RPBE predicts that Sn diffusion along the coincidence interface of Cu(111) with Si-terminated 3C-SiC(111) (matched at 13:9 surface cells, rotated by 13.9°, SiC strained by -1.4% and -1.4%) (remark: the same calculation in r2SCAN missed its lab check; an idealized interface) has a migration barrier of the pair of substitutional Sn and a vacancy on Cu sites (along [-101]) of 0.91 eV and a migration barrier of the pair of substitutional Sn and a vacancy on Cu sites (along [1-21]) of 0.91 eV.

HSE06 gives N at the O position adjacent to F at the O position in theta-alumina in C2/m, #12 (charge +1, spin 1/2, on the O site with 3 Al at a mean 1.83 Å and the O site with 3 Al at a mean 1.79 Å, about C1 symmetry, nucleus: O with 3 Al at 1.76 to 1.90 Å, 2.62 Å from the atom with the most spin) an isotropic ¹⁷O hyperfine coupling a of -22.0 MHz, an axial ¹⁷O hyperfine coupling b (A∥ = a + 2b) of -9.79 MHz, a quadrupole coupling eQVzz/h of ¹⁷O of 2.99 MHz, a field-gradient asymmetry η of 0.37, a net spin on the atom (in its Voronoi cell) of 0.056 electrons and a net s spin on the atom (in its PAW sphere) of 0.003 electrons.

rev-vdW-DF2 predicts that the reaction Al(dmap)Cl2* → AlCl2* + dmap* on Al/Cu-terminated η2-CuAl(001) (axes b < c < a) (dmap: 1-dimethylamino-2-propoxide) (remark: the surface itself rearranges; DFT didn't follow the whole path) has a Al-O distance in the transition state (breaking bond) of 2.82 Å, a magnitude of the transition state's imaginary frequency (rigid slab) of 98 cm-1, a net Bader charge on the adsorbate in the transition state of -0.86 e and a zero-point correction to the forward barrier of -0.05 eV.

r2SCAN+rVV10 predicts that the band of the symmetric C-H stretch of CH3 bonded to Si (3 modes per cell) at the reacting site after the step SiMe3(NMe2) → SiMe3* + NMe2* on clean Rh(111) surface (1.0 nm² supercell) (remark: such values missed their lab check in r2SCAN+rVV10; the product may have lower forms) has a harmonic wavenumber of the band's lowest mode of 2959 cm-1 and a harmonic wavenumber of the band's highest mode of 2981 cm-1.